compound & space group & system & functional & remark & result \\
\hline
InGaZnO$_4$ (IGZO) & #10 & $\mathrm{O_{i}}$-$\mathrm{O_{i}}$, ordered-cation model, N↑ − N↓ equivalent to 0 μB at q = +2 and 1 μB at q = +1, q = +2 not in its lowest-energy configuration but a metastable one & HISS & one charge is never the lowest (negative U); the pair isn't bound at some charges & offset ΔQ of the potential energy curve minima for charge states +2 and +1 7.78 amu^½ Å; largest atom displacement on changing charge state, +2/+1 0.96 angstrom \\
amorphous indium gallium zinc oxide with an atomic ratio of In:Ga:Zn = 4:1:1 & - & O atom (bonded to 3 In and 1 Ga; 3.95 Å from the defect) at interstitial H (charge -1; as a hydroxyl; nearest metals In at 2.6 Å, In at 2.6 Å, In at 2.7 Å, Ga at 3.1 Å and In at 3.1 Å) & r²SCAN & not checked against measurements; a learned potential made the glass; metals trap two of the electrons, and in HSE06 such forms are almost never as stable as charge +1; includes a lasting rearrangement of the glass; without the cell's charged background, about 0.2 eV higher per unit of positive charge; with the core hole its sign may differ & O 1s binding energy shift without final-state effects, relative to the O average in the defect-free film 0.25 eV; initial-state contribution to the O 1s binding energy shift, referenced to the same atom with no defect present 0.00 eV \\